Calculated properties

r2SCAN+rVV10 gives TiTaSe4 (C2/m) a formation energy of -1.12 eV/atom.

PET-OMAD-S (machine-learned potential) gives Tl4CdHgS4 (P2/m) a formation energy of -0.26 eV/atom.

GGA-PBEsol gives Cu1 S1 Se1 Tl1 (P-4) a formation energy of -0.23 eV/atom.

LDA predicts that rock-salt NiO (spins ferromagnetic) (remark: doubtful: it includes the strain energy of another functional's geometry) has a formation energy of -0.77 eV/atom. When NiO (rocksalt, Fm-3m) is measured, the formation enthalpy is -239.7 kJ/mol, or -1.242 eV/atom (298 K).

optB86b-vdW gives Cu2 Se3 Si1 (Cm) (Cm order with 50% unlike pairs) a formation energy of -0.17 eV/atom.

PBEsol+SOC gives In2 Mg1 Se3 Si1 Te1 (Cm) (remark: doubtful: it includes the strain energy of another functional's geometry) a formation energy of -0.49 eV/atom.

GGA-PBEsol predicts that ordered ScPdCuGa0.5Al0.25In0.25 (I-42m) has a formation energy of -0.65 eV/atom.

MS-B86bl predicts that Pb1 Sn1 Te2 (P-1) (P-1 order) (remark: doubtful: it includes the strain energy of another functional's geometry) has a formation energy of -0.32 eV/atom.

PET-OMat-S (machine-learned potential) predicts that Al5 Ni1 Pt4 (P3m1) has a formation energy of -0.47 eV/atom.

PET-MAD-S 1.6+D3(BJ) (machine-learned potential) predicts that ordered In0.875Ga0.125Se0.5S0.5 (P3m1) has a formation energy of -0.70 eV/atom.

GGA-PBEsol gives Ti5In2Sn (I4/mmm) a formation energy of -0.29 eV/atom.

r²SCAN predicts that a free-standing 2D crystal of Re1 S3 Se1 W1 has a formation energy of -0.55 eV/atom.